First-principles data

## GaN (gallium nitride), Be–Zn complex (Be_Ga–Zn_Ga), charge -1, spin 1/2, about C1 symmetry, nucleus: Ga with 4 N at 1.94 to 1.95 Å, 1.95 Å from the atom with the most spin
PBEsol on HSE06 geometries results
remark: the isotropic part lacks core polarization
isotropic hf interaction constant a of ⁶⁹Ga: -70.6 MHz
axial hyperfine coupling constant b of ⁶⁹Ga (with A∥ = a + 2b): -1.66 MHz